Calculated properties

At the DFT (r2SCAN) level, the (11-20) surface of Ga3PAsSb (space group P3m1) (8.1 Å film) shows a calculated VBM–CBM gap of 1.10 eV.

According to DFT-PBEsol, the (001) surface of CaBi2 (space group Cmcm) (9.0 Å film) has a density of states within about 0.2 eV of the Fermi energy of 0.448 states/eV per atom.